Na2AcYSe4 (P2/m), Cd substituting for Na (site 1 of 2), 1 in 8 | DFT-HSE06 | calculated maximum bandgap in the neighbourhood of the Fermi energy: 2.628 eV | calculated HOMO-LUMO gap: 0.000 eV
Rb₃FrTe₂ (P-4m2), I dopant on a Te site (I_{Te}), 1 of 8 replaced | DFT-PBEsol | calculated maximum bandgap in the neighbourhood of the Fermi energy: 1.377 eV | calculated HOMO-LUMO gap: 0.000 eV
InGa3Se4 (P63mc), Te substituting for Se (site 4 of 4), 1 in 24 | HSEsol+SOC | calculated maximum bandgap in the neighbourhood of the Fermi energy: 1.393 eV | calculated HOMO-LUMO gap: 1.393 eV
Zr2Pt2GaBi (I-42d), Zn substituting for Ga, 1 in 4 | DFT-r2SCAN | calculated maximum bandgap in the neighbourhood of the Fermi energy: 1.010 eV | calculated HOMO-LUMO gap: 0.000 eV
In2MnTeO8 (Cmmm), Tl substituting for In, 25% Tl | revM11 | calculated maximum bandgap in the neighbourhood of the Fermi energy: 6.934 eV | calculated HOMO-LUMO gap: 6.934 eV | cell spin magnetic moment: 6 μ_B | highest spin magnetic moment among all atomic sites: 3.088 μ_B
AlNiLa₃S₇ (P6₃), Bi dopant on a Ni site (Bi_{Ni}), 1 of 4 replaced | r2SCAN+rVV10 (remark: not the ground state; doubtful: the run may have ended in a false, metastable or unconverged electronic or spin state) | calculated maximum bandgap in the neighbourhood of the Fermi energy: 1.135 eV | calculated HOMO-LUMO gap: 0.000 eV
zinc orthosilicate-II, Pt dopant on a Zn site (Pt_{Zn}), 1 of 8 replaced | TM | calculated maximum bandgap in the neighbourhood of the Fermi energy: 0.725 eV | calculated HOMO-LUMO gap: 0.725 eV [experiment: undoped Zn2SiO4 (willemite, R-3): band gap = 5.4 eV]
UBaSi₂O₈ (Cmcm) | DFT-HSE06 | calculated maximum bandgap in the neighbourhood of the Fermi energy: 4.654 eV | calculated HOMO-LUMO gap: 4.654 eV
tetragonal strontium molybdate(VI), Cd dopant on a Mo site (Cd_{Mo}), 1 of 4 replaced | DFT-HSE06 (remark: doubtful) | calculated maximum bandgap in the neighbourhood of the Fermi energy: 3.099 eV
GaRbBr₆ (P1), Cl dopant on a Br site (Cl_{Br}) (site 1 of 6), Cl doping level: 2.78% | HISS | calculated maximum bandgap in the neighbourhood of the Fermi energy: 3.980 eV | calculated HOMO-LUMO gap: 3.980 eV
CaHfN2 (R-3m) | HISS | calculated maximum bandgap in the neighbourhood of the Fermi energy: 1.987 eV | calculated HOMO-LUMO gap: 1.987 eV
AgNCO (P2₁/m), Hg dopant on an Ag site (Hg_{Ag}), 1 of 8 replaced | HSE06+D3 | calculated maximum bandgap in the neighbourhood of the Fermi energy: 2.279 eV | calculated HOMO-LUMO gap: 1.266 eV | cell spin magnetic moment: 1 μ_B | highest spin magnetic moment among all atomic sites: 0.402 μ_B
K₂H₆PbO₆ (R-3), Sn dopant on a Pb site (Sn_{Pb}), 1 of 4 replaced | DFT-PBEsol (remark: doubtful: it relaxed to a cell whose proportions differ from the given one's by over 8%) | calculated maximum bandgap in the neighbourhood of the Fermi energy: 2.369 eV | calculated HOMO-LUMO gap: 2.369 eV
Cd₃MgS₃Se (Pm) | r2SCAN+D3(BJ)-ATM | calculated maximum bandgap in the neighbourhood of the Fermi energy: 1.788 eV | calculated HOMO-LUMO gap: 1.788 eV
NaAgV2O4F4 (P2/c) | PBE0 | calculated maximum bandgap in the neighbourhood of the Fermi energy: 4.381 eV | calculated HOMO-LUMO gap: 4.381 eV
Hf₂BiNaO₆ (R3), N dopant on an O site (N_{O}) (2-fold site), 1 of 18 replaced | DFT-HSE06 | calculated maximum bandgap in the neighbourhood of the Fermi energy: 2.248 eV | calculated HOMO-LUMO gap: 1.390 eV | cell spin magnetic moment: 1 μ_B | highest spin magnetic moment among all atomic sites: 0.523 μ_B